{"compound": "BiCa2Sb2", "space_group": "No. 71", "system": "+2.4% biaxial strain in the (100) plane", "method": "GGA-PBEsol", "average volume per atom [Å³/atom]": 30.1}